With r2SCAN, we obtain for an isolated Au impurity in Zr₃Sc₂N₄ (P-3m1) a solution energy of Au on the Zr site of 1.45 eV, a ΔH_sol(Au on Zr site) at saturation of 2.90 eV and a ΔV per Au-for-Zr substitution of 0.0 Å^3.